Computed values

At the PET-MAD-S 1.6 (machine-learned potential) level, ordered InP<sub>0.8</sub>Sb<sub>0.2</sub> [I-4m2] (+1.5% uniaxial strain along [001]) shows a volume of 27.5 Å³/atom.